| Formula | Case | Method | Remark | Energy relative to the polar Pca21 phase [meV per formula unit] |
|---|---|---|---|---|
| monoclinic (P21/c) HfO2 with Ga on 9.38% of the cation sites and V on 9.38% of the cation sites | stress-free, one quasi-random Hf26Ga3V3O64 cell | r²SCAN | not checked against measurements | -52.2 |
| tetragonal (P42/nmc) Hf₀.₅Zr₀.₅O₂ co-doped with 9.38 at.% Sc and 9.38 at.% V (cation basis) | σ = 0, single SQS configuration, Hf₁₃Zr₁₃Sc₃V₃O₆₄ | GGA-PBEsol | the same calculation in r2SCAN+rVV10 missed its lab check | -13.0 |
| P21/c Hf₀.₅Zr₀.₅O₂ co-doped with 6.25% Y on the cation sublattice and 3.12% H on the anion sublattice | σ = 0, single SQS configuration, Hf₁₅Zr₁₅Y₂O₆₂H₂ | HSE06 on r2SCAN+rVV10 geometries | not checked against measurements | -59.3 |
| monoclinic (P21/c) Hf0.5Zr0.5O2 with Tb on 12.5% of the cation sites and compensating vacancies on 3.12% of the O sites | stress-free, one quasi-random Hf14Zr14Tb4O62 cell | r²SCAN | not checked against measurements | -27.4 |
| tetragonal (P42/nmc) ZrO2 with N on 1.56% of the anion sites and F on 1.56% of the anion sites | stress-free, Zr32O62NF cell | LDA | the same calculation in r2SCAN+rVV10 missed its lab check | 14.6 |
| Tm-doped monoclinic Hf₀.₅Zr₀.₅O₂ (P21/c) with Tm on 18.8% of cation sites and charge-compensating vacancies on 4.69% of O sites | σ = 0, single SQS configuration, Hf₁₃Zr₁₃Tm₆O₆₁ | GGA-PBEsol | not checked against measurements; the polar phase is strongly distorted | -25.2 |
| tetragonal (P42/nmc) Hf₀.₅Zr₀.₅O₂ co-doped with 6.25 at.% Sr and 6.25 at.% W (cation basis) | σ = 0, single SQS configuration, Hf₁₄Zr₁₄Sr₂W₂O₆₄ | GGA-PBEsol | the same calculation in r2SCAN+rVV10 missed its lab check; the tetragonal cell is distorted, and is tetragonal only on average | -3.6 |
| Pr-doped monoclinic HfO₂ (P21/c) with Pr on 6.25% of cation sites and charge-compensating vacancies on 1.56% of O sites | σ = 0, single SQS configuration, Hf₃₀Pr₂O₆₃ | GGA-PBEsol | not checked against measurements | -35.9 |
| monoclinic Hf₀.₅Zr₀.₅O₂ (P21/c) alloyed with Y and P at 6.25% and 6.25% of the metal sites, respectively | σ = 0, single SQS configuration, Hf₁₄Zr₁₄Y₂P₂O₆₄ | HSE06 on r2SCAN+rVV10 geometries | not checked against measurements | -68.4 |
| antipolar orthorhombic (Pbca) Hf0.75Zr0.25O2 with Ba on 6.25% of the cation sites and compensating vacancies on 3.12% of the O sites | stress-free, one quasi-random Hf23Zr7Ba2O62 cell | HSE06 on r2SCAN+rVV10 geometries | not checked against measurements | -23.7 |
| antipolar orthorhombic (Pbca) Hf0.25Zr0.75O2 with Ca on 6.25% of the cation sites and compensating vacancies on 3.12% of the O sites | stress-free, one quasi-random Zr23Hf7Ca2O62 cell | HSE06 on r2SCAN+rVV10 geometries | not checked against measurements | -10.9 |
| non-polar orthorhombic (Pbcn) HfO2 with Sc on 6.25% of the cation sites and H on 3.12% of the anion sites | stress-free, one quasi-random Hf30Sc2O62H2 cell | r²SCAN | not checked against measurements | 36.3 |